Calculated properties

With DFT-LDA, we obtain for TiO2-II (Pbcn) (-1% uniaxial deformation along [001]) (remark: doubtful) an electron effective mass m* of 1.96 mₑ. Measurements on unstrained TiO2 (anatase, I41/amd) find an electron mass of 1 m_e (approximate).